Computed values

At the r²SCAN level, Sc3Pd4Si4 [Immm] (remark: metallic, and in good metals electrons carry most of the heat) shows a bulk/shear modulus ratio of 1.88, a longitudinal sound velocity of 6.33 km/s, a shear sound velocity of 3.53 km/s, a v_m of 3.93 km/s, a T_Debye of 463 K and a minimum lattice thermal conductivity of 1.2 W m⁻¹ K⁻¹.